Simulation summary

Task: estimate the PBEsol result for a neutral Nb vacancy in Nb2VSi2 in P4/mbm (30-atom cell).
Answer: density of electronic states g(E) within roughly 0.4 eV on either side of the Fermi level 0.614 states/eV per atom